DFT results

Q: What does r²SCAN give for La2Pd4AgAl3 (space group P-4m2)?
A: The imaginary part of the interband dielectric function at 3 eV is 6.9 and the imaginary part of the interband dielectric function at 5 eV is 5.7.

Task: estimate the r²SCAN result for Nb2Ni2Zn (space group P4/mbm).
Answer: imaginary part of the interband dielectric function at 3 eV 20 and imaginary part of the interband dielectric function at 5 eV 10

Task: estimate the r²SCAN result for Ca7SnGe2N2 (space group Cmmm).
Answer: imaginary part of the interband dielectric function at 0.5 eV 8.9, imaginary part of the interband dielectric function at 0.75 eV 5.7, imaginary part of the interband dielectric function at 1 eV 5.0, imaginary part of the interband dielectric function at 1.25 eV 4.7, imaginary part of the interband dielectric function at 1.5 eV 6.4 and imaginary part of the interband dielectric function at 2 eV 10

Q: What does r²SCAN give for ZrPt4Al3 (space group R-3m)?
A: The imaginary part of the interband dielectric function at 3 eV is 9.6 and the imaginary part of the interband dielectric function at 5 eV is 6.6.

Task: estimate the r²SCAN+rVV10 result for SrY2Se3 (space group Immm).
Answer: imaginary part of the interband dielectric function at 0.5 eV 5.0, imaginary part of the interband dielectric function at 0.75 eV 19, imaginary part of the interband dielectric function at 1 eV 6.6, imaginary part of the interband dielectric function at 1.25 eV 2.7, imaginary part of the interband dielectric function at 1.5 eV 1.6 and imaginary part of the interband dielectric function at 2 eV 1.1

Q: What does r²SCAN give for Ca2N (space group Fd-3m)?
A: The imaginary part of the interband dielectric function at 3 eV is 2.8 and the imaginary part of the interband dielectric function at 5 eV is 2.9.

Task: estimate the r²SCAN result for PdPt3Al4 (space group R3).
Answer: imaginary part of the interband dielectric function at 3 eV 15 and imaginary part of the interband dielectric function at 5 eV 6.9

Q: What does r²SCAN give for Y3ScS4 (space group Cmmm)?
A: The imaginary part of the interband dielectric function at 3 eV is 1.2 and the imaginary part of the interband dielectric function at 5 eV is 3.5.

Task: estimate the r²SCAN result for Nb2CS MAX phase (space group P63/mmc).
Answer: imaginary part of the interband dielectric function at 3 eV 9.7 and imaginary part of the interband dielectric function at 5 eV 11

Q: What does r²SCAN give for YPtSn3 (space group Cmmm)?
A: The imaginary part of the interband dielectric function at 3 eV is 15 and the imaginary part of the interband dielectric function at 5 eV is 8.2.

Task: estimate the r²SCAN result for Ba4Cu3Zn (space group Pmm2).
Answer: imaginary part of the interband dielectric function at 0.5 eV 50, imaginary part of the interband dielectric function at 0.75 eV 48, imaginary part of the interband dielectric function at 1 eV 26, imaginary part of the interband dielectric function at 1.25 eV 20, imaginary part of the interband dielectric function at 1.5 eV 19 and imaginary part of the interband dielectric function at 2 eV 10

Task: estimate the r²SCAN result for Hf2NiPd3Al2 (space group P3m1).
Answer: imaginary part of the interband dielectric function at 3 eV 15 and imaginary part of the interband dielectric function at 5 eV 7.3

Task: estimate the r²SCAN result for WMoB2 (space group Amm2).
Answer: imaginary part of the interband dielectric function at 3 eV 13 and imaginary part of the interband dielectric function at 5 eV 15

Q: What does r²SCAN give for Sr2Cu3AuGe4 (space group P-4m2)?
A: The imaginary part of the interband dielectric function at 0.5 eV is 52, the imaginary part of the interband dielectric function at 0.75 eV is 38, the imaginary part of the interband dielectric function at 1 eV is 28, the imaginary part of the interband dielectric function at 1.25 eV is 23, the imaginary part of the interband dielectric function at 1.5 eV is 15 and the imaginary part of the interband dielectric function at 2 eV is 7.9.

Q: What does r²SCAN+rVV10 give for Hg3Ga2I2 (space group P2/m)?
A: The imaginary part of the interband dielectric function at 0.5 eV is 24, the imaginary part of the interband dielectric function at 0.75 eV is 8.3, the imaginary part of the interband dielectric function at 1 eV is 6.5, the imaginary part of the interband dielectric function at 1.25 eV is 4.3, the imaginary part of the interband dielectric function at 1.5 eV is 3.2 and the imaginary part of the interband dielectric function at 2 eV is 3.2.

Task: estimate the r²SCAN result for ordered Ga0.5Al0.5 (space group I4_1/amd).
Answer: imaginary part of the interband dielectric function at 3 eV 4.9 and imaginary part of the interband dielectric function at 5 eV 0.93

Q: What does r²SCAN give for L10 iron palladium (space group P4/mmm)?
A: The imaginary part of the interband dielectric function at 0.5 eV is 13, the imaginary part of the interband dielectric function at 0.75 eV is 12, the imaginary part of the interband dielectric function at 1 eV is 18, the imaginary part of the interband dielectric function at 1.25 eV is 26, the imaginary part of the interband dielectric function at 1.5 eV is 27 and the imaginary part of the interband dielectric function at 2 eV is 21.

Task: estimate the r²SCAN result for ZrRhIrSn (space group F-43m).
Answer: imaginary part of the interband dielectric function at 0.5 eV 137, imaginary part of the interband dielectric function at 0.75 eV 52, imaginary part of the interband dielectric function at 1 eV 25, imaginary part of the interband dielectric function at 1.25 eV 11, imaginary part of the interband dielectric function at 1.5 eV 9.9 and imaginary part of the interband dielectric function at 2 eV 14

Task: estimate the r²SCAN result for CmSiO4 (space group I41/amd).
Answer: imaginary part of the interband dielectric function at 3 eV 0.33 and imaginary part of the interband dielectric function at 5 eV 1.1

Q: What does r²SCAN give for YAg5Zn2 (space group Immm)?
A: The imaginary part of the interband dielectric function at 0.5 eV is 74, the imaginary part of the interband dielectric function at 0.75 eV is 62, the imaginary part of the interband dielectric function at 1 eV is 44, the imaginary part of the interband dielectric function at 1.25 eV is 35, the imaginary part of the interband dielectric function at 1.5 eV is 19 and the imaginary part of the interband dielectric function at 2 eV is 8.8.

Q: What does r²SCAN give for Y2PdPt4Si3 (space group P-4m2)?
A: The imaginary part of the interband dielectric function at 0.5 eV is 61, the imaginary part of the interband dielectric function at 0.75 eV is 42, the imaginary part of the interband dielectric function at 1 eV is 34, the imaginary part of the interband dielectric function at 1.25 eV is 23, the imaginary part of the interband dielectric function at 1.5 eV is 21 and the imaginary part of the interband dielectric function at 2 eV is 12.

Q: What does r²SCAN+rVV10 give for Pd3SnTe (space group Pmmn)?
A: The imaginary part of the interband dielectric function at 3 eV is 7.9 and the imaginary part of the interband dielectric function at 5 eV is 7.6.

Q: What does r²SCAN give for SrNiPdGa2 (space group I-4m2)?
A: The imaginary part of the interband dielectric function at 0.5 eV is 50, the imaginary part of the interband dielectric function at 0.75 eV is 25, the imaginary part of the interband dielectric function at 1 eV is 17, the imaginary part of the interband dielectric function at 1.25 eV is 17, the imaginary part of the interband dielectric function at 1.5 eV is 16 and the imaginary part of the interband dielectric function at 2 eV is 12.

Q: What does r²SCAN give for Sc3ZrC2Te2 (space group P3m1)?
A: The imaginary part of the interband dielectric function at 3 eV is 9.4 and the imaginary part of the interband dielectric function at 5 eV is 9.1.